Relaxed structures from a DFT study of interstitial H near the interface of amorphous Al2O3 on bixbyite In2O3(001)

They can include metastable forms and reference structures, such as a clean host or a free molecule. Learned potentials proposed many of the starting structures, and made any amorphous part.

A periodic cell (Al44HIn48O138, charge -1), relaxed in r2SCAN:
231
Lattice="10.1571 0 0 0 10.1571 0 0 0 26.5713" pbc="T T T"
O 6.55 3.99 0.14
O 1.954 4.518 0.189
O 3.869 9.407 0.334
In 2.647 7.709 0.913
In 0.091 4.93 1.02
In 7.879 2.653 1.141
In 7.586 7.704 1.13
In 0.202 9.783 1.065
In 2.706 2.793 1.177
In 5.294 5.384 1.174
In 5.264 0.527 1.255
O 9.308 1.201 2.099
O 1.178 6.403 2.122
O 6.302 9.06 2.124
O 4.191 4 2.22
O 3.985 6.754 2.294
O 1.712 9.122 2.402
O 3.642 1.317 2.527
O 8.754 4.118 2.473
O 6.752 6.288 2.492
O 9.059 8.618 2.457
O 6.49 1.701 2.63
O 1.37 3.607 2.637
In 7.82 0.09 3.323
In 2.643 5.218 3.295
In 0.476 7.733 3.64
In 5.498 7.722 3.642
In 9.977 2.664 3.668
In 4.902 2.658 3.752
In 2.648 0.138 3.971
In 7.78 5.209 4.033
O 3.995 8.707 4.732
O 1.343 1.697 4.82
O 6.432 3.666 4.813
O 9.093 6.796 4.788
O 6.775 9.169 4.841
O 8.735 1.26 4.859
O 3.646 4.128 4.895
O 1.725 6.342 4.864
O 9.201 4.022 5.247
O 6.311 6.425 5.218
O 1.239 9.102 5.196
O 4.083 1.32 5.264
In 0.147 0.495 6.218
In 2.679 2.7 6.221
In 7.769 2.692 6.221
In 5.213 4.893 6.231
In 0.146 5.58 6.214
In 2.667 7.775 6.204
In 7.744 7.771 6.202
In 5.221 9.957 6.195
O 6.327 1.361 7.166
O 1.263 4.05 7.197
O 4.098 6.444 7.182
O 9.17 9.121 7.157
O 6.798 4.128 7.549
O 8.726 6.362 7.542
O 3.633 9.212 7.528
O 1.708 1.286 7.57
O 9.11 1.734 7.635
O 1.329 6.82 7.626
O 6.403 8.751 7.613
O 4.02 3.668 7.661
In 7.74 0.175 8.401
In 2.681 5.257 8.426
In 9.952 7.801 8.748
In 0.487 2.718 8.764
In 5.571 2.713 8.776
In 4.854 7.808 8.753
In 2.677 0.187 9.103
In 7.766 5.259 9.092
O 6.418 6.841 9.824
O 6.789 1.304 9.936
O 4.008 1.76 9.914
O 9.114 3.69 9.872
O 1.331 8.777 9.859
O 8.733 9.234 9.914
O 1.701 4.162 9.973
O 3.626 6.408 9.95
O 1.246 1.396 10.339
O 6.361 4.085 10.301
O 9.201 6.457 10.315
O 4.086 9.177 10.309
In 5.167 0.561 11.348
In 2.674 2.74 11.337
In 7.782 2.739 11.286
In 0.144 4.923 11.319
In 5.25 5.636 11.286
In 7.74 7.819 11.267
In 2.672 7.851 11.306
In 0.118 10.027 11.298
O 4.132 4.086 12.182
O 6.319 9.172 12.178
O 9.183 1.415 12.368
O 1.23 6.477 12.37
O 6.41 1.841 12.632
O 8.746 4.164 12.647
O 6.817 6.401 12.597
O 9.097 8.791 12.632
O 1.673 9.241 12.614
O 4.033 6.899 12.661
O 3.583 1.4 12.796
O 1.361 3.715 12.757
In 7.683 0.17 13.415
In 2.743 5.325 13.435
In 0.401 7.793 13.839
In 4.914 2.772 13.859
In 9.976 2.818 13.938
In 5.527 7.799 13.884
In 2.492 0.173 14.243
In 7.89 5.37 14.178
O 4.275 9.328 14.599
O 3.917 4.341 14.852
O 8.92 7.039 14.912
O 6.981 9.016 14.866
O 1.04 1.556 15.097
O 6.764 3.626 15.06
O 8.66 1.187 15.187
O 5.764 1.347 15.241
O 6.107 6.202 15.245
O 2.178 6.329 15.291
O 1.027 9.099 15.349
O 9.41 4.288 15.365
Al 7.239 2.052 15.793
Al 7.984 8.139 15.947
Al 4.71 0.159 16.013
Al 10.099 0.256 16.086
O 3.298 1.205 16.248
Al 5.998 4.761 16.213
Al 3.115 4.991 16.333
O 1.664 3.945 16.459
H 3.371 8.448 16.574
Al 1.897 2.154 16.744
Al 0.154 4.906 16.749
Al 2.015 7.5 16.727
O 9.106 9.117 16.928
O 4.673 4.074 17.162
O 0.288 6.616 17.247
O 7.001 7.653 17.332
O 7.452 4.915 17.361
O 0.592 1.148 17.537
O 5.612 10.008 17.491
O 7.362 2.118 17.557
O 3.069 6.158 17.71
O 1.415 8.652 18.074
Al 9.872 8.118 18.298
Al 8.045 3.551 18.392
O 9.814 4.034 18.362
Al 7.435 6.342 18.373
Al 5.831 8.47 18.44
O 2.434 2.811 18.522
Al 4.157 3.219 18.599
Al 6.538 0.877 18.682
O 4.221 8.22 19.086
O 5.935 6.465 19.245
Al 0.733 0.68 19.255
Al 3.835 6.399 19.346
Al 2.598 8.768 19.336
O 5.019 1.821 19.39
O 8.761 6.959 19.402
Al 1.102 3.591 19.458
O 6.827 9.428 19.532
O 9.71 9.515 19.628
O 6.945 3.908 19.709
O 4.235 4.543 19.743
O 2.438 0.299 19.809
O 7.703 1.435 20.041
O 0.274 2.171 20.183
O 2.208 7.259 20.151
O 1.825 4.706 20.643
Al 5.923 5.243 20.601
Al 8.212 9.856 20.637
Al 3.938 1.005 20.775
Al 6.509 2.545 20.91
O 4.378 6.292 21.241
Al 8.498 6.816 21.208
Al 1.553 6.3 21.448
Al 3.643 4.219 21.512
Al 9.316 2.268 21.614
O 3.108 2.422 21.556
O 5.557 1.191 21.738
O 7.266 5.705 21.694
O 5.465 3.901 21.799
O 7.839 8.393 21.778
O 3.736 9.469 21.787
O 9.994 6.163 21.94
O 9.147 0.533 22.035
O 7.795 2.965 22.092
Al 3.993 7.706 22.21
O 0.219 3.38 22.572
O 2.355 7.283 22.762
Al 1.901 2.794 22.921
O 1.471 0.924 22.956
Al 6.913 4.207 23.076
O 2.815 4.453 23.094
Al 2.923 10.131 23.194
Al 6.921 8.288 23.337
Al 10.142 0.039 23.396
Al 9.941 4.968 23.352
Al 5.713 1.163 23.481
O 5.205 7.737 23.521
O 0.103 8.529 23.929
O 6.881 10.001 23.995
O 4.091 0.892 24.129
O 8.419 4.675 24.126
O 6.166 2.702 24.172
O 6.102 5.367 24.154
O 7.942 7.361 24.412
O 0.869 5.826 24.491
Al 1.743 7.623 24.479
O 2.505 9.274 24.623
O 1.695 2.989 24.697
O 9.475 0.998 24.793
Al 4.848 6.355 24.895
Al 2.417 4.767 25.021
Al 7.487 5.778 25.236
Al 7.905 0.317 25.387
O 3.14 6.759 25.352
Al 9.442 7.747 25.378
Al 0.454 2.164 25.607
Al 5.328 3.21 25.631
O 4.212 4.586 25.566
Al 3.214 0.406 25.743
O 6.051 6.731 26.273
O 0.874 8.02 26.297
O 8.602 9.11 26.308
O 4.23 1.947 26.436
O 6.927 1.147 26.527
O 8.796 6.309 26.511
O 1.578 1.074 26.556
O 9.584 3.165 26.565

A periodic cell (Al44HIn48O138, net moment 1 μB), relaxed in r2SCAN:
231
Lattice="10.1571 0 0 0 10.1571 0 0 0 26.5713" pbc="T T T"
O 6.677 4.111 0.061
O 2.108 4.523 0.149
O 3.896 9.346 0.311
In 2.631 7.704 0.942
In 0.173 4.936 0.984
In 0.211 9.776 1.054
In 7.945 2.698 1.153
In 2.744 2.752 1.171
In 5.286 5.396 1.158
In 7.614 7.701 1.166
In 5.267 0.493 1.274
O 9.323 1.208 2.063
O 1.211 6.389 2.101
O 6.324 9.06 2.126
O 4.251 3.962 2.189
O 3.992 6.736 2.296
O 1.723 9.115 2.394
O 3.667 1.286 2.531
O 8.814 4.134 2.462
O 6.758 6.268 2.482
O 9.087 8.622 2.461
O 6.526 1.701 2.588
O 1.402 3.602 2.586
In 7.844 0.09 3.325
In 2.685 5.19 3.294
In 0.499 7.715 3.643
In 10.022 2.656 3.662
In 5.527 7.696 3.653
In 4.94 2.631 3.75
In 2.679 0.109 3.979
In 7.807 5.187 4.027
O 4.021 8.678 4.721
O 8.778 1.243 4.837
O 1.379 1.677 4.799
O 6.472 3.633 4.799
O 1.751 6.314 4.838
O 9.121 6.767 4.766
O 6.806 9.143 4.828
O 3.681 4.091 4.873
O 9.234 3.993 5.228
O 6.345 6.392 5.208
O 1.276 9.073 5.187
O 4.125 1.288 5.255
In 0.183 0.463 6.209
In 2.717 2.66 6.218
In 7.807 2.658 6.215
In 5.252 4.853 6.227
In 0.18 5.541 6.2
In 2.703 7.735 6.195
In 7.78 7.738 6.194
In 5.258 9.924 6.196
O 9.207 9.083 7.13
O 6.367 1.323 7.162
O 1.295 4.004 7.177
O 4.129 6.399 7.153
O 6.83 4.082 7.534
O 8.761 6.316 7.514
O 3.675 9.167 7.513
O 1.751 1.239 7.555
O 9.149 1.694 7.616
O 4.06 3.617 7.648
O 1.367 6.772 7.6
O 6.443 8.715 7.6
In 7.781 0.135 8.396
In 2.71 5.202 8.409
In 4.901 7.755 8.734
In 9.995 7.753 8.72
In 0.526 2.666 8.756
In 5.604 2.659 8.777
In 2.725 0.133 9.091
In 7.808 5.197 9.069
O 6.461 6.771 9.784
O 1.383 8.719 9.83
O 6.828 1.256 9.941
O 4.049 1.702 9.93
O 9.136 3.614 9.866
O 3.671 6.345 9.906
O 8.79 9.183 9.879
O 1.738 4.096 9.957
O 1.29 1.33 10.322
O 6.401 4.019 10.288
O 9.244 6.389 10.271
O 4.136 9.122 10.296
In 5.286 5.558 11.246
In 7.802 7.747 11.218
In 2.693 2.666 11.335
In 7.802 2.675 11.31
In 0.147 4.839 11.297
In 2.721 7.779 11.265
In 0.169 9.961 11.274
In 5.218 0.504 11.355
O 6.428 9.128 12.097
O 4.17 3.995 12.17
O 1.248 6.401 12.297
O 9.25 1.356 12.372
O 6.848 6.35 12.55
O 4.069 6.776 12.591
O 9.165 8.719 12.583
O 1.718 9.144 12.59
O 6.435 1.774 12.689
O 1.35 3.634 12.726
O 8.753 4.097 12.654
O 3.604 1.338 12.843
In 2.735 5.272 13.339
In 7.774 0.091 13.371
H 4.282 9.086 13.731
In 0.437 7.693 13.812
In 5.592 7.759 13.79
In 4.892 2.772 13.886
In 10.014 2.754 13.973
In 2.617 0 14.186
In 7.86 5.305 14.161
O 3.661 4.264 14.837
O 8.91 7.007 14.819
O 7.007 8.984 14.821
O 6.627 3.538 15.108
O 8.677 1.215 15.178
O 1.248 1.567 15.196
O 6.063 6.134 15.157
O 2.156 6.588 15.18
O 5.569 1.217 15.303
O 1.003 9.103 15.293
O 9.331 4.21 15.363
Al 7.127 1.932 15.79
Al 8.047 8.126 15.928
O 3.463 9.274 16.029
Al 10.147 0.295 16.099
Al 5.98 4.79 16.265
Al 3.024 5.147 16.286
Al 2.293 7.936 16.423
Al 4.521 0.436 16.501
O 1.528 4.171 16.566
Al 10.04 4.902 16.822
Al 1.83 2.354 16.881
O 9.124 9.185 16.9
O 3.54 1.822 16.99
O 4.554 4.303 17.145
O 7.042 7.666 17.288
O 7.411 4.862 17.361
O 9.57 6.53 17.385
O 3.093 6.474 17.504
O 0.582 1.202 17.562
O 7.274 2.056 17.559
O 5.618 9.972 17.661
O 1.421 8.535 17.908
Al 7.773 6.385 18.255
Al 9.825 8.185 18.307
Al 4.01 3.132 18.408
Al 7.917 3.498 18.41
O 9.669 4.004 18.441
Al 5.917 8.335 18.547
O 2.225 2.968 18.654
Al 6.534 0.839 18.779
O 4.197 8.194 19.059
O 6.182 6.537 19.233
Al 0.727 0.812 19.296
Al 3.692 6.398 19.262
Al 2.549 8.762 19.261
O 4.988 1.874 19.431
Al 0.934 3.68 19.571
O 4.127 4.579 19.624
O 8.8 7.123 19.58
O 6.878 9.395 19.609
O 9.772 9.591 19.617
O 2.42 0.301 19.729
O 6.873 3.915 19.728
O 7.684 1.46 20.08
O 2.101 7.273 20.093
O 0.203 2.216 20.283
Al 5.891 5.299 20.509
Al 3.892 1.036 20.747
O 1.731 4.77 20.717
Al 8.252 9.852 20.662
Al 6.408 2.575 20.894
O 4.346 6.352 21.13
Al 8.406 6.838 21.28
Al 3.568 4.241 21.432
Al 1.435 6.372 21.444
O 3.031 2.432 21.529
O 5.496 1.201 21.74
Al 9.209 2.287 21.667
O 5.369 3.951 21.75
O 7.147 5.736 21.776
O 3.673 9.489 21.752
O 7.85 8.434 21.861
O 9.905 6.171 22.012
O 9.108 0.549 22.08
O 7.695 3.005 22.097
Al 3.949 7.733 22.125
O 0.142 3.373 22.654
O 2.315 7.301 22.731
Al 1.863 2.804 22.908
O 1.448 0.916 22.984
Al 6.786 4.259 23.039
O 2.816 4.445 23.085
Al 2.9 10.123 23.189
Al 10.119 0.038 23.415
Al 9.847 4.967 23.394
Al 6.929 8.346 23.365
Al 5.682 1.175 23.463
O 5.185 7.823 23.466
O 0.05 8.519 23.95
O 6.859 10.039 24.032
O 4.081 0.856 24.142
O 6.13 2.719 24.135
O 8.282 4.707 24.134
O 5.88 5.345 24.255
O 0.838 5.798 24.508
O 7.833 7.334 24.473
Al 1.7 7.594 24.468
O 2.501 9.228 24.613
O 1.731 2.975 24.695
O 9.476 1.007 24.822
Al 2.45 4.755 24.925
Al 4.878 6.676 24.858
O 3.154 6.679 25.274
Al 7.889 0.377 25.4
Al 7.399 5.694 25.358
Al 9.374 7.744 25.387
Al 0.493 2.152 25.592
O 4.267 4.412 25.615
Al 3.224 0.357 25.735
Al 5.488 3.041 25.717
O 5.996 6.804 26.301
O 0.856 7.995 26.293
O 8.559 9.148 26.322
O 6.877 1.332 26.443
O 1.607 1.051 26.548
O 4.265 1.88 26.468
O 9.657 3.2 26.546
O 8.778 6.307 26.535

A periodic cell (Al44HIn48O138, net moment 1 μB), relaxed in r2SCAN:
231
Lattice="10.1571 0 0 0 10.1571 0 0 0 26.5713" pbc="T T T"
O 6.503 4.054 0.088
O 1.961 4.513 0.261
O 3.884 9.475 0.325
In 2.677 7.776 0.95
In 7.876 2.703 1.104
In 0.087 4.962 1.084
In 7.608 7.759 1.139
In 0.212 9.838 1.059
In 5.291 0.575 1.238
In 2.708 2.788 1.235
In 5.354 5.439 1.256
O 9.311 1.249 2.069
O 1.203 6.446 2.123
O 6.31 9.1 2.116
O 4.207 4.031 2.212
O 4.009 6.793 2.319
O 1.722 9.173 2.391
O 3.663 1.336 2.528
O 8.736 4.139 2.464
O 6.798 6.343 2.511
O 9.078 8.666 2.451
O 6.505 1.748 2.601
O 1.365 3.642 2.666
In 7.823 0.126 3.313
In 2.66 5.248 3.308
In 0.477 7.762 3.642
In 9.975 2.675 3.672
In 5.517 7.763 3.661
In 4.918 2.675 3.755
In 2.662 0.153 3.981
In 7.789 5.224 4.052
O 3.996 8.722 4.744
O 1.347 1.701 4.813
O 6.441 3.678 4.813
O 9.102 6.809 4.787
O 6.787 9.192 4.839
O 8.741 1.268 4.851
O 3.654 4.137 4.893
O 1.725 6.352 4.868
O 9.206 4.027 5.244
O 6.311 6.437 5.223
O 1.246 9.106 5.192
O 4.095 1.333 5.263
In 0.149 0.489 6.206
In 2.68 2.701 6.212
In 7.772 2.691 6.214
In 5.214 4.899 6.23
In 0.155 5.58 6.208
In 2.667 7.771 6.203
In 7.749 7.775 6.196
In 5.222 9.961 6.195
O 6.329 1.357 7.168
O 1.261 4.043 7.199
O 4.092 6.433 7.198
O 9.181 9.112 7.164
O 6.789 4.116 7.544
O 8.729 6.353 7.541
O 3.635 9.198 7.534
O 1.709 1.273 7.567
O 9.105 1.722 7.627
O 1.338 6.812 7.641
O 6.404 8.742 7.614
O 4.013 3.658 7.666
In 7.745 0.16 8.378
In 2.675 5.236 8.428
In 0.488 2.698 8.739
In 4.853 7.787 8.737
In 9.946 7.776 8.739
In 5.559 2.69 8.752
In 2.662 0.145 9.084
In 7.767 5.233 9.066
O 6.405 6.809 9.819
O 6.779 1.262 9.937
O 4.005 1.712 9.916
O 9.108 3.656 9.858
O 1.315 8.739 9.902
O 8.708 9.208 9.919
O 1.71 4.123 9.991
O 3.621 6.366 9.983
O 1.232 1.35 10.335
O 6.361 4.048 10.291
O 9.189 6.435 10.329
O 4.072 9.132 10.321
In 5.245 5.587 11.248
In 7.708 7.788 11.234
In 5.185 0.517 11.3
In 2.664 2.642 11.311
In 7.771 2.696 11.254
In 0.124 4.874 11.282
In 2.668 7.808 11.305
In 0.093 9.997 11.271
O 4.152 3.99 12.155
O 6.258 9.113 12.231
O 9.162 1.361 12.373
O 1.209 6.399 12.422
O 6.412 1.798 12.636
O 8.739 4.106 12.626
O 6.791 6.357 12.591
O 9.046 8.78 12.619
O 1.349 3.605 12.738
O 4.001 6.848 12.716
O 1.647 9.184 12.677
O 3.608 1.286 12.856
In 2.74 5.177 13.286
In 7.649 0.127 13.414
In 4.914 2.722 13.846
In 0.327 7.794 13.772
In 9.959 2.712 13.889
In 5.556 7.731 13.878
In 7.866 5.302 14.123
In 2.536 0.075 14.276
O 3.794 4.276 14.811
O 8.888 6.992 14.87
O 6.948 8.967 14.898
H 3.085 7.235 15.008
O 4.093 8.937 15.028
O 1.033 1.424 15.092
O 6.7 3.539 15.088
O 8.653 1.098 15.212
O 5.753 1.205 15.203
O 2.407 6.56 15.248
O 9.325 4.147 15.317
O 6.103 6.13 15.255
O 1.072 8.902 15.477
Al 7.212 1.96 15.781
Al 7.973 8.073 15.957
Al 4.745 0.076 16.083
Al 10.106 0.185 16.101
O 3.311 1.124 16.251
Al 6.068 4.726 16.259
Al 3.14 4.886 16.35
O 1.615 3.927 16.359
Al 1.896 2.095 16.696
Al 0.021 4.734 16.714
Al 1.636 7.344 16.764
O 9.107 9.066 16.948
O 4.656 4.08 17.13
O 0.138 6.457 17.124
O 7.488 4.861 17.396
O 7.05 7.588 17.365
O 0.616 1.089 17.538
O 7.269 2.042 17.546
O 2.837 6.113 17.647
O 5.551 9.865 17.582
O 1.415 8.508 18.099
O 9.759 3.904 18.303
O 2.439 2.806 18.423
Al 7.989 3.434 18.419
Al 7.588 6.308 18.406
Al 9.806 8.211 18.416
Al 4.17 3.184 18.573
Al 5.834 8.276 18.586
Al 6.486 0.794 18.709
O 4.116 7.987 18.983
Al 0.75 0.725 19.28
Al 1.09 3.599 19.349
O 4.989 1.789 19.368
Al 3.321 6.202 19.424
O 6.199 6.582 19.394
O 8.904 6.961 19.441
Al 2.594 8.725 19.41
O 6.802 9.395 19.602
O 9.713 9.578 19.636
O 6.912 3.902 19.708
O 4.271 4.552 19.663
O 2.447 0.287 19.767
O 7.696 1.446 20.014
O 0.306 2.209 20.179
O 1.86 4.906 20.226
O 2.101 7.33 20.337
Al 5.944 5.314 20.598
Al 8.204 9.856 20.681
Al 3.939 1.013 20.781
Al 6.503 2.566 20.918
O 4.293 6.257 21.216
Al 8.57 6.792 21.265
Al 3.714 4.238 21.437
O 3.111 2.483 21.505
Al 9.29 2.282 21.591
O 5.55 1.22 21.728
O 7.316 5.677 21.718
Al 1.658 6.161 21.666
O 5.462 3.94 21.786
O 7.894 8.378 21.798
O 3.732 9.493 21.754
O 9.159 0.553 22.024
O 10.048 6.116 22.008
O 7.775 2.96 22.091
Al 3.991 7.716 22.2
O 0.164 3.402 22.516
O 2.5 4.68 22.671
Al 1.842 2.861 22.82
O 1.492 0.975 22.918
O 2.406 7.353 22.874
Al 6.943 4.236 23.09
Al 2.93 10.151 23.194
Al 0.008 0.08 23.401
Al 9.95 4.959 23.418
Al 6.946 8.295 23.352
Al 5.738 1.186 23.479
O 5.221 7.754 23.484
O 0.107 8.573 23.938
O 6.912 10.027 23.973
O 4.11 0.923 24.101
O 6.168 2.738 24.147
O 6.123 5.406 24.146
O 8.425 4.665 24.171
O 7.953 7.365 24.427
O 1.683 3.148 24.594
O 0.865 5.867 24.553
Al 1.756 7.713 24.553
O 2.489 9.364 24.65
O 9.504 1.068 24.773
Al 4.833 6.361 24.89
Al 2.337 4.877 25.159
O 4.117 4.588 25.283
Al 7.478 5.785 25.276
Al 7.937 0.365 25.372
O 3.138 6.812 25.443
Al 9.445 7.775 25.39
Al 0.484 2.262 25.574
Al 5.279 3.276 25.569
Al 3.235 0.484 25.744
O 6.021 6.738 26.276
O 0.881 8.07 26.303
O 8.614 9.155 26.293
O 4.229 2.016 26.414
O 1.604 1.176 26.517
O 6.941 1.196 26.492
O 9.595 3.24 26.538
O 8.794 6.344 26.535

A periodic cell (Al44HIn48O138, net moment 1 μB), relaxed in r2SCAN:
231
Lattice="10.1571 0 0 0 10.1571 0 0 0 26.5713" pbc="T T T"
O 6.496 4.042 0.103
O 1.964 4.521 0.258
O 3.881 9.477 0.331
In 2.678 7.775 0.943
In 7.877 2.699 1.103
In 0.087 4.964 1.076
In 7.605 7.758 1.133
In 0.215 9.836 1.054
In 5.291 0.576 1.237
In 2.708 2.792 1.229
In 5.351 5.436 1.25
O 9.314 1.246 2.072
O 1.201 6.443 2.13
O 6.308 9.098 2.118
O 4.204 4.035 2.22
O 4.007 6.795 2.319
O 1.721 9.172 2.397
O 3.663 1.338 2.533
O 8.739 4.138 2.465
O 6.795 6.342 2.513
O 9.076 8.663 2.452
O 6.506 1.745 2.607
O 1.37 3.641 2.668
In 7.824 0.122 3.308
In 2.659 5.25 3.307
In 0.478 7.763 3.642
In 9.977 2.672 3.665
In 5.513 7.76 3.656
In 4.917 2.676 3.754
In 2.662 0.152 3.981
In 7.788 5.222 4.048
O 8.742 1.263 4.85
O 1.346 1.7 4.815
O 6.439 3.68 4.814
O 9.103 6.805 4.786
O 3.996 8.715 4.757
O 6.785 9.189 4.838
O 3.655 4.143 4.902
O 1.732 6.355 4.879
O 9.209 4.025 5.243
O 6.303 6.437 5.229
O 1.249 9.104 5.202
O 4.095 1.333 5.268
In 0.148 0.487 6.204
In 2.678 2.705 6.21
In 7.774 2.686 6.203
In 5.211 4.901 6.237
In 0.162 5.576 6.205
In 2.666 7.772 6.22
In 7.748 7.774 6.188
In 5.221 9.954 6.191
O 6.334 1.347 7.161
O 1.264 4.045 7.204
O 4.093 6.431 7.25
O 9.177 9.109 7.162
O 6.789 4.105 7.537
O 8.733 6.348 7.531
O 1.711 1.276 7.566
O 9.103 1.718 7.627
O 6.405 8.737 7.617
O 3.639 9.2 7.551
O 4.011 3.658 7.677
O 1.342 6.808 7.664
In 7.747 0.153 8.379
In 2.677 5.237 8.451
In 0.49 2.694 8.735
In 5.558 2.66 8.734
In 9.927 7.774 8.737
In 4.861 7.803 8.759
In 7.78 5.217 9.044
In 2.663 0.164 9.088
O 6.409 6.787 9.811
O 6.77 1.239 9.941
O 4.003 1.721 9.93
O 9.108 3.645 9.854
O 1.292 8.764 9.87
O 8.694 9.199 9.927
O 1.703 4.129 9.991
O 3.637 6.371 10.084
O 1.23 1.357 10.342
O 6.376 4.002 10.263
O 9.162 6.428 10.33
O 4.059 9.128 10.344
In 5.283 5.505 11.191
In 7.692 7.786 11.25
In 5.174 0.521 11.326
In 2.659 2.666 11.32
In 7.779 2.674 11.251
In 0.1 4.866 11.28
In 2.597 7.824 11.268
In 0.084 9.998 11.28
O 4.092 4.096 12.18
O 6.262 9.122 12.262
O 9.159 1.364 12.376
O 1.204 6.404 12.355
O 6.402 1.817 12.636
O 8.701 4.12 12.626
O 6.665 6.365 12.596
O 9.052 8.76 12.626
O 1.296 3.588 12.73
O 1.646 9.191 12.667
O 3.605 1.323 12.845
O 3.776 7.087 13.047
In 7.667 0.147 13.427
In 2.608 5.147 13.398
H 3.286 7.45 13.813
In 0.347 7.753 13.79
In 4.915 2.735 13.869
In 9.937 2.713 13.929
In 5.626 7.788 13.972
In 7.836 5.298 14.138
In 2.544 0.094 14.279
O 3.767 4.211 14.816
O 8.872 6.984 14.859
O 7.021 9.009 14.935
O 4.152 9.037 14.998
O 1.047 1.423 15.091
O 6.701 3.569 15.101
O 8.672 1.142 15.209
O 5.78 1.234 15.211
O 2.159 6.316 15.235
O 9.329 4.184 15.324
O 6.092 6.139 15.262
O 1.09 8.905 15.44
Al 7.23 1.992 15.796
Al 8.025 8.082 15.984
Al 4.755 0.133 16.104
Al 10.136 0.185 16.106
O 3.324 1.161 16.267
Al 6.045 4.745 16.286
Al 3.056 4.936 16.293
O 1.585 3.889 16.411
Al 1.905 2.106 16.729
Al 0.032 4.777 16.725
Al 1.664 7.313 16.667
O 9.147 9.075 16.95
O 4.629 4.106 17.121
O 0.1 6.514 17.184
O 7.48 4.872 17.403
O 7.069 7.595 17.366
O 0.625 1.09 17.541
O 7.289 2.058 17.556
O 2.839 6.127 17.637
O 5.567 9.884 17.588
O 1.468 8.508 18.025
O 9.761 3.934 18.318
Al 8.001 3.455 18.428
Al 7.605 6.317 18.416
Al 9.876 8.143 18.386
O 2.449 2.79 18.458
Al 4.171 3.203 18.562
Al 5.854 8.286 18.587
Al 6.505 0.806 18.718
O 4.141 7.988 18.981
Al 0.762 0.712 19.28
O 5.007 1.81 19.369
Al 1.095 3.597 19.354
Al 3.339 6.214 19.401
O 6.216 6.592 19.402
Al 2.605 8.721 19.359
O 8.915 6.954 19.458
O 6.822 9.403 19.601
O 9.749 9.541 19.622
O 6.924 3.911 19.718
O 4.283 4.566 19.659
O 2.464 0.276 19.758
O 7.719 1.451 20.023
O 0.309 2.2 20.172
O 1.874 4.897 20.24
O 2.1 7.333 20.303
Al 5.946 5.32 20.601
Al 8.238 9.838 20.664
Al 3.941 1.017 20.771
Al 6.5 2.569 20.916
O 4.293 6.267 21.215
Al 8.575 6.787 21.266
Al 3.706 4.246 21.427
O 3.11 2.485 21.504
Al 9.281 2.275 21.573
Al 1.664 6.171 21.645
O 5.549 1.225 21.726
O 7.316 5.679 21.732
O 5.458 3.946 21.788
O 7.904 8.376 21.798
O 3.745 9.501 21.762
O 9.174 0.545 22.015
O 10.057 6.118 22.006
O 7.772 2.954 22.098
Al 3.997 7.725 22.195
O 0.162 3.398 22.505
O 2.503 4.684 22.683
Al 1.841 2.864 22.814
O 1.499 0.979 22.927
O 2.406 7.361 22.86
Al 6.946 4.238 23.086
Al 2.94 0.001 23.194
Al 6.951 8.297 23.344
Al 0.014 0.082 23.397
Al 9.961 4.958 23.409
Al 5.742 1.189 23.474
O 5.227 7.749 23.485
O 0.114 8.576 23.942
O 6.913 10.027 23.971
O 4.117 0.927 24.109
O 6.173 2.737 24.153
O 8.435 4.669 24.168
O 6.129 5.4 24.156
O 7.957 7.371 24.428
Al 1.761 7.714 24.539
O 1.675 3.155 24.593
O 0.863 5.877 24.556
O 2.498 9.362 24.649
O 9.504 1.065 24.772
Al 4.838 6.365 24.885
Al 2.338 4.88 25.149
O 4.119 4.591 25.294
Al 7.49 5.791 25.266
Al 7.937 0.361 25.369
O 3.142 6.816 25.437
Al 9.453 7.774 25.387
Al 0.482 2.261 25.568
Al 5.28 3.277 25.568
Al 3.237 0.483 25.742
O 6.027 6.74 26.279
O 0.885 8.075 26.31
O 8.617 9.153 26.294
O 4.231 2.016 26.42
O 1.605 1.178 26.516
O 6.947 1.185 26.5
O 9.598 3.235 26.543
O 8.798 6.344 26.535
